{"formula": "monoclinic Ir3PtAl4", "sg": "P2/m", "xc": "r2SCAN", "calculated band gap [eV]": 0.00}
{"formula": "orthorhombic CdZnTe2", "sg": "Pna21", "case": "-3.6% uniaxial strain parallel to [001]", "xc": "HSE06", "calculated band gap [eV]": 1.88}
{"formula": "tetragonal La2Ni4CuSi3", "sg": "P-4m2", "xc": "MS1", "volume [Å³ per atom]": 15.9}
{"formula": "hexagonal Zr2S", "sg": "P63/mmc", "case": "under 5 GPa pressure", "xc": "r²SCAN+SOC", "density of states within about 0.2 eV of the Fermi level [states/eV per atom]": 0.381}
{"formula": "C2H6Zn", "sg": "P21/c", "case": "at 2 GPa", "xc": "r²SCAN+D3(BJ)", "longest distance from Zn to its first shell of neighbours [Å]": 1.928, "change in volume [%]": -13.11}
{"formula": "MoSi2-type Ti2Pd", "sg": "I4/mmm", "case": "+1% uniaxial strain parallel to [001]", "xc": "PET-OMat-S (machine-learned potential)", "energy relative to the unstrained cell [meV/atom]": 0.388, "uniaxial stress, positive in tension [GPa]": 0.720}
{"formula": "triclinic C16H2Br2F10N4", "sg": "P-1", "case": "under 4 GPa pressure", "xc": "r²SCAN+D4", "calculated band gap [eV]": 1.79}
{"formula": "monoclinic InAl2P3", "sg": "C2/m", "case": "under 1 GPa pressure", "xc": "r2SCAN", "longest distance from In to its first shell of neighbours [Å]": 2.657, "change in volume [%]": -1.300}
{"formula": "TaSi5CGe5", "sg": "P3m1", "xc": "MS0", "volume [Å³ per atom]": 19.7}
{"formula": "Rb2NaTa3Se9", "sg": "P-3m1", "xc": "MS2", "density of states within about 0.4 eV of the Fermi level [states/eV per atom]": 0.362}
{"formula": "orthorhombic MoIrSi", "sg": "Pnma", "case": "in the MoCoSi lattice", "xc": "PBEsol", "density of states within about 0.4 eV of the Fermi level [states/eV per atom]": 0.606}
{"formula": "trigonal Ga4Al4Te3SeS4", "sg": "P3m1", "case": "-4.5% uniaxial strain parallel to [11-20]", "xc": "SevenNet-0+D3(BJ) (machine-learned potential)", "volume [Å³ per atom]": 23.8}
{"formula": "Co2Pt3Pd2", "sg": "C2/m", "case": "spins ferromagnetic", "xc": "vdW-DF-C09", "net moment [μB per atom]": 0.76}
{"formula": "MoZn", "sg": "I4/mmm", "case": "+2% biaxial strain in the (100) plane", "xc": "optPBE-vdW", "density of states within about 0.2 eV of the Fermi level [states/eV per atom]": 0.402}
{"formula": "cubic NaSrTiBiO6", "sg": "F-43m", "xc": "HSE06", "calculated smallest direct gap [eV]": 2.632}
{"formula": "Ga2AsSb", "sg": "R3m", "case": "+2% biaxial strain in the (10-10) plane", "xc": "PBEsol", "volume [Å³ per atom]": 26.3}
{"formula": "Ti4Al3", "sg": "P6/mmm", "xc": "PBEsol", "remark": "without LO-TO splitting", "top optical phonon [cm⁻¹]": 500}
{"formula": "rhombohedral yttrium borate", "sg": "R-3c", "xc": "SevenNet-l3i5 (machine-learned potential)", "lowest optical phonon at the zone centre (negative if imaginary) [cm⁻¹]": 109.9}
{"formula": "tetragonal MoOBr4", "sg": "I4", "xc": "HSE06", "remark": "doubtful: it includes the strain energy of another functional's geometry", "energy of formation [eV per atom]": -0.85}
{"formula": "tetragonal RbAgBr3", "sg": "I4/m", "xc": "MS-PBEl", "density of states within about 0.2 eV of the Fermi level [states/eV per atom]": 0.215}
{"formula": "rhombohedral Ba2SrLu4O9", "sg": "R32", "case": "under 5 GPa pressure", "xc": "r2SCAN", "hole mass (harmonic mean over directions) [m_e]": 1.056}
{"formula": "cubic HfAgZn2", "sg": "Fm-3m", "xc": "HSE06", "elastic constant C44 [GPa]": 60.33, "Poisson's ratio (Hill average)": 0.334, "longitudinal speed of sound in a polycrystal [km/s]": 3.932, "transverse speed of sound in a polycrystal [km/s]": 1.962, "elastic Debye temperature [K]": 256.2}
{"formula": "monoclinic CHN5O3", "sg": "Cc", "case": "-2.4% uniaxial strain parallel to [001]", "xc": "HSE06+D3", "calculated band gap [eV]": 4.83}
{"formula": "monoclinic LaSc3As4Te4", "sg": "Pm", "xc": "HSE06", "lattice constant a [Å]": 7.373, "lattice constant b [Å]": 3.963, "lattice constant c [Å]": 9.758, "density [g/cm³]": 6.312, "mean distance to the nearest neighbour [Å]": 2.830, "β of the conventional cell [°]": 90.27}